Simulation summary

According to PET-MAD-S 1.6 (machine-learned potential), Au2CdGeSe3Te [No. 8] has a bulk elastic modulus of 32 GPa.

At the DFT-LDA level, CsCl-type SrTe [No. 221] (P = 1 GPa) shows a strong-absorption onset (α = 10 μm⁻¹) of 1.552 eV, a power reflection coefficient at 589 nm of 30.60 %, a real part of the complex refractive index at 589 nm of 3.262, an extinction coefficient κ (λ = 589 nm) of 0.799, a real part of the complex refractive index at 193 nm of 1.511 and an extinction coefficient κ (λ = 193 nm) of 2.342. Experimentally, SrTe (Fm-3m) at ambient pressure has a refractive index of 2.46 (at 535 nm).